{"compound": "GdO(OH)", "space_group": "Pca21", "method": "r²SCAN+rVV10", "mass per unit volume [g/cm3]": 7.11, "formation energy ΔEcp relative to the most competing phases [meV/atom]": 13, "atomization energy per atom [eV/atom]": 5.90}
{"compound": "monoclinic Be3B11C2", "space_group": "Cm", "method": "r²SCAN", "volume [Å^3/atom]": 7.2}
{"compound": "cubic barium stannate", "method": "the RPA on formation and cohesion (on PBEsol's orbitals)", "cohesive energy in the random-phase approximation [eV/atom]": 4.87}
{"compound": "orthorhombic Sn2Pt3Mg3Sr", "space_group": "Cmcm", "method": "PBE", "net magnetic moment μ [μ_B/atom]": 0.00}